According to PBEsol on r²SCAN+rVV10 geometries, a vacancy of O at the 180° domain wall on (100) in tetragonal BaTiO3 (with a and b clamped to SrTiO3, charge +2, defect at (0.5, 0.5, 0) of the non-polar parent's cell, one defect per 65 Å² of wall, wall moving held flat) (remark: not checked against measurements) has a domain-wall motion barrier without the defect, for the same wall area of 0.307 eV.
At the DFT (r2SCAN) level, P trapped at a vacancy of Sc in Al3Sc (space group #221) (P coordinated by 8 Al and 1 Sc, vacancy formation energy included, P referenced to P2 gas and removed Sc to elemental Sc) (remark: not checked against measurements) shows a dissolution energy neglecting zero-point vibrations of 2.07 eV and an E_sol (with ZPE) of 2.09 eV.
At the ωB97M-V//r²SCAN+rVV10 level, the reaction OH* + Hthd → thd* + H2O (Hthd = 2,2,6,6-tetramethyl-3,5-heptanedione (enol)) on amorphous HfO2 with 6.7 OH per nm² (2.39 nm² cell) (remark: not checked against measurements; one patch of a glass that a learned potential made) shows an adsorbed-product state energy with respect to the isolated reactants of -1.61 eV.
At the r²SCAN+rVV10 level, HfCl4 on an a-InGaZnO4 surface with an OH density of 6.9 nm⁻² (not dissociated, surface concentration 0.86E14 cm-2) (remark: one small patch, and a learned potential made the glass; the surface is metastable, as it has a lower form; a bond of the surface opens) shows a d_min(Hf_ads-O_surf) of 2.00 Å, an O-H(surf)···Cl hydrogen bond length (shortest, H···Cl) of 2.02 Å and a largest Hf-Cl bond length change upon adsorption of 0.242 Å.